Calculated properties

## hexagonal ordered W<sub>0.5</sub>Mo<sub>0.5</sub>S<sub>2</sub> in P-6m2, (0001) plane strained biaxially by -2%
PET-OMat-S+D3(BJ) (machine-learned potential) results
atomic volume: 17.0 Å3/atom